DFT results

Calculations on the (10-10) surface of wurtzite ZnS [P63mc] (13.1 Å film) with DFT-PBE yield an ionisation energy of 6.0 eV. In the lab, ZnS (phase not stated) shows an ionisation energy of 7.5 eV.

With HSEsol, we obtain for a freestanding sheet of ZrSn2S6 a calculated band-gap energy of 1.8 eV.

With rev-vdW-DF2, we obtain for HfSeTe [P3m1] an atomic volume of 27 A^3/atom.

With MEAM (force field), we obtain for AlCo3 [Pm-3m] a mixing energy relative to Al and Co in the Fm-3m structure of -338.6 meV/atom.